Computed values

aqueous cleavage of the Al-O bond of [Al(OH)3-OSi(OH)3]⁻ (a cluster model of a silicate of Al) by water, hydrolytic cleavage in neat water with 3 additional explicit waters / r²SCAN-D4/SMD//B3LYP-D4 (remark: this method missed its lab check; includes the metal's uptake of water; the metal may hold too few waters; forms with a further bridge, which can be much lower, were left out) / Gibbs energy of the reactant complex relative to the separated reactants (25 °C) -10.2 kJ/mol / Gibbs energy of the transition state relative to the separated reactants (Al-O breaks and 2 H transfers, 25 °C) 44.8 kJ/mol / Gibbs energy of the product complex relative to the separated reactants (25 °C) 4.5 kJ/mol
aqueous-phase rupture of the Si–O linkage by H2O in gallium silicate modeled as the cluster Si(OH)3-OGa(OH)2(H2O), 3 additional explicit water molecules, pure water, associative mechanism / LC-ωPBE-D3(BJ)/SMD//B3LYP-D4 (remark: this method missed its lab check; includes the metal's uptake of water; the metal may hold too few waters; forms with a further bridge, which can be much lower, were left out) / Gibbs energy of the reactant complex relative to the separated reactants (25 °C) -14.5 kJ/mol / Gibbs energy of the first transition state relative to the separated reactants (Si-O forms, 25 °C) 52.4 kJ/mol / Gibbs energy of the first intermediate relative to the separated reactants (adduct, 25 °C) 49.3 kJ/mol / Gibbs energy of the second transition state relative to the separated reactants (H transfer, 25 °C) 60.7 kJ/mol / Gibbs energy of the second intermediate relative to the separated reactants (adduct, 25 °C) 39.9 kJ/mol / Gibbs energy of the third transition state relative to the separated reactants (Si-O breaks, 25 °C) 49.4 kJ/mol
breaking of the silicon-silicon bond in SiH2(OH)-SiH2OH (a molecular model of silicon) by the OH⁻ ion in water, 3 additional explicit water molecules, 1 M etchant, associative mechanism / LC-ωPBE-D3(BJ)/SMD//B3LYP-D4 (remark: this method missed its lab check) / Gibbs energy of the reactant complex relative to the separated reactants (25 °C) -13.4 kJ/mol / Gibbs energy of the first transition state relative to the separated reactants (Si-O forms and H transfer, 25 °C) 25.5 kJ/mol / Gibbs energy of the first intermediate relative to the separated reactants (adduct, 25 °C) 16.0 kJ/mol / Gibbs energy of the second transition state relative to the separated reactants (Si-Si breaks, 25 °C) 47.7 kJ/mol / Gibbs energy of the second intermediate relative to the separated reactants (with the bond broken and a new group on the center, 25 °C) 18.2 kJ/mol / Gibbs energy of the third transition state relative to the separated reactants (H transfer, 25 °C) 21.6 kJ/mol
wet-etch step in which HF(aq) with HCl(aq) cleaves the Si-Si bond of SiH2(SiH3)-SiH3 (cluster model of Si), 1 M pre-complexed etchant, +3 explicit H2O, direct reaction, no adduct formed / PBE0-D3(BJ)/SMD//B3LYP-D4 (remark: this method missed its lab check; a structure keeps a stray imaginary mode) / Gibbs energy of the reactant complex relative to the separated reactants (25 °C) 30.8 kJ/mol
NH2O⁻ attack on a SiF3-OSiH3 cluster representing SiO2 with Si–O bond rupture in aqueous medium, 3 additional explicit water molecules, 1 M etchant, associative mechanism / ωB97M-V/SMD//B3LYP-D4 (remark: this method missed its lab check) / Gibbs energy of the reactant complex relative to the separated reactants (25 °C) 43.0 kJ/mol / Gibbs energy of the first intermediate relative to the separated reactants (adduct, 25 °C) -45.1 kJ/mol / Gibbs energy of the second transition state relative to the separated reactants (Si-O forms and H transfer, 25 °C) -26.5 kJ/mol / Gibbs energy of the second intermediate relative to the separated reactants (adduct, 25 °C) -89.9 kJ/mol / Gibbs energy of the third transition state relative to the separated reactants (Si-N breaks, 25 °C) -60.6 kJ/mol / Gibbs energy of the third intermediate relative to the separated reactants (adduct, 25 °C) -87.7 kJ/mol
Si–O bond-breaking reaction of the SiO2 model cluster Si(OSiH3)3-OH with HO2⁻ (O–O bond retained) in water, 3 additional explicit water molecules, 1 M etchant, associative mechanism / PBE0-D3(BJ)/SMD//B3LYP-D4 (remark: this method missed its lab check) / Gibbs energy of the reactant complex relative to the separated reactants (25 °C) -18.3 kJ/mol / Gibbs energy of the first transition state relative to the separated reactants (Si-O forms, 25 °C) 28.3 kJ/mol / Gibbs energy of the intermediate relative to the separated reactants (adduct, 25 °C) 8.5 kJ/mol / Gibbs energy of the second transition state relative to the separated reactants (Si-O breaks and H transfer, 25 °C) 61.2 kJ/mol / Gibbs energy of the product complex relative to the separated reactants (25 °C) 11.3 kJ/mol
the aqueous cleavage of the Si-Si bond of SiH3-SiH3 (a cluster model of silicon) by water (helped by NH3), 3 further explicit waters, etchant at 1 mol/L, associative path / ωB97M-V/SMD//B3LYP-D4 (remark: this method missed its lab check) / Gibbs energy of the reactant complex relative to the separated reactants (25 °C) 29.2 kJ/mol / Gibbs energy of the first transition state relative to the separated reactants (Si-O forms and H transfer, 25 °C) 77.7 kJ/mol / Gibbs energy of the first intermediate relative to the separated reactants (adduct, 25 °C) 71.7 kJ/mol / Gibbs energy of the second transition state relative to the separated reactants (Si-Si breaks, 25 °C) 80.1 kJ/mol / Gibbs energy of the second intermediate relative to the separated reactants (with the bond broken and a new group on the center, 25 °C) 63.0 kJ/mol / Gibbs energy of the third transition state relative to the separated reactants (H transfer, 25 °C) 63.0 kJ/mol
aqueous Si–Ge oxidation reaction between H2O2 and the Si(GeH3)2F–GeH3 molecular cluster model of SiGe, explicit solvation by 3 extra waters, 1 molar etchant, oxidation in more than one elementary step / ωB97M-V/C-PCM//B3LYP-D4 (remark: this method missed its lab check) / Gibbs energy of the reactant complex relative to the separated reactants (25 °C) 25.5 kJ/mol / Gibbs energy of the intermediate relative to the separated reactants (adduct, 25 °C) 63.7 kJ/mol / Gibbs energy of the second transition state relative to the separated reactants (Ge-O forms, Si-Ge breaks and O-O breaks, 25 °C) 84.5 kJ/mol / Gibbs energy of the product complex relative to the separated reactants (25 °C) -409.6 kJ/mol
the aqueous cleavage of the Ga-O bond of Ga(OH)F(H2O)-OGa(OH)2(H2O) (a cluster model of Ga2O3) by HF with H3O⁺, 3 further explicit waters, etchant at 1 mol/L, its parts already together, a path on which the metal first binds the new group / LC-ωPBE-D3(BJ)/SMD//B3LYP-D4 (remark: this method missed its lab check; includes the metal's uptake of water; the metal may hold too few waters; forms with a further bridge, which can be much lower, were left out) / Gibbs energy of the reactant complex relative to the separated reactants (25 °C) -32.2 kJ/mol / Gibbs energy of the first transition state relative to the separated reactants (Ga-F forms, 25 °C) -15.0 kJ/mol / Gibbs energy of the intermediate relative to the separated reactants (with the bond whole and a new group other than water on the metal, 25 °C) -59.3 kJ/mol / Gibbs energy of the second transition state relative to the separated reactants (Ga-O breaks and H transfer, 25 °C) -17.4 kJ/mol / Gibbs energy of the product complex relative to the separated reactants (25 °C) -36.1 kJ/mol
OH⁻ attack on a Ga(OH)2(H2O)-AsH2 cluster representing GaAs with Ga–As bond rupture in aqueous medium, no further explicit waters, etchant at 1 mol/L, hydrolysis / PBE0-D3(BJ)/SMD//B3LYP-D4 (remark: this method missed its lab check; includes the metal's uptake of water; the metal may hold too few waters; with so few waters the separated reactants lie too high, so the etchant seems too reactive) / Gibbs energy of the reactant complex relative to the separated reactants (25 °C) -92.0 kJ/mol / Gibbs energy of the first transition state relative to the separated reactants (Ga-O forms and Ga-As breaks, 25 °C) -0.8 kJ/mol / Gibbs energy of the intermediate relative to the separated reactants (with the bond broken and no new group other than water on the metal, 25 °C) -21.9 kJ/mol / Gibbs energy of the product complex relative to the separated reactants (25 °C) -83.6 kJ/mol
aqueous cleavage of the Si-O bond of Si(OH)2-O in the ring Si(OH)2O(SiH2O)3 (a cluster model of SiO2) by HF2⁻, 3 additional explicit water molecules, 1 M etchant, associative mechanism / r²SCAN-D4/SMD//B3LYP-D4 (remark: this method missed its lab check) / Gibbs energy of the reactant complex relative to the separated reactants (25 °C) 4.7 kJ/mol / Gibbs energy of the first transition state relative to the separated reactants (Si-F forms, 25 °C) 37.3 kJ/mol / Gibbs energy of the intermediate relative to the separated reactants (adduct, 25 °C) 23.8 kJ/mol / Gibbs energy of the second transition state relative to the separated reactants (Si-O breaks and H transfer, 25 °C) 32.1 kJ/mol / Gibbs energy of the product complex relative to the separated reactants (25 °C) 3.0 kJ/mol
aqueous cleavage of the Si-Si bond of SiH3-SiH3 (a cluster model of silicon) by water (helped by F⁻), reactants plus 3 explicit H2O, etchant conc. 1 M, direct non-adduct route / DLPNO-CCSD(T)/CBS//B3LYP-D4 plus ωB97M-V/SMD solvation (remark: this method missed its lab check) / Gibbs energy of the reactant complex relative to the separated reactants (25 °C) 31.3 kJ/mol / Gibbs energy of the intermediate relative to the separated reactants (with the bond broken and a new group on the center, 25 °C) 95.7 kJ/mol / Gibbs energy of the second transition state relative to the separated reactants (3 H transfers, 25 °C) 103.0 kJ/mol / Gibbs energy of the product complex relative to the separated reactants (25 °C) -48.5 kJ/mol